Simulation summary

formula, method, remark, bond strength as the dissociation enthalpy at T = 298 K [kJ/mol]
gas-phase reaction BMe2Et → BMe2 + Et, ωB97M(2)//PBE0-D3(BJ), not checked against measurements, 423.2